{"compound": "beta-Ga2O3", "space_group": "C2/m", "system": "F on O's site next to Li on Ga's site, charge +2, spin 3/2, on the Ga site with 4 O at a mean 1.84 Å and the O site with 4 Ga at a mean 2.01 Å, about Cs symmetry, nucleus: Ga with 6 O at 1.93 to 2.06 Å, 2.02 Å from the atom with the most spin, mean of 2 alike", "method": "DFT-HSE06", "remark": "the ground state is unsure; the isotropic part lacks core polarization", "smallest-magnitude principal value of the ⁶⁹Ga hyperfine tensor [MHz]": -20.7, "intermediate-magnitude principal value of the ⁶⁹Ga hyperfine tensor [MHz]": -20.9, "⁶⁹Ga principal hyperfine coupling constant (largest in magnitude) [MHz]": -21.5}
{"compound": "wurtzite gallium nitride", "space_group": "P63mc", "system": "Ca_Ga-Sc_Ga associate, charge 0, spin 1/2, about C1 symmetry, nucleus: Ga with 4 N at 1.92 to 1.99 Å, 1.99 Å from the atom with the most spin", "method": "DFT-HSE06", "remark": "the isotropic part lacks core polarization", "smallest-magnitude principal value of the ⁶⁹Ga hyperfine tensor [MHz]": -76.6, "intermediate-magnitude principal value of the ⁶⁹Ga hyperfine tensor [MHz]": -80.3, "⁶⁹Ga principal hyperfine coupling constant (largest in magnitude) [MHz]": -84.7}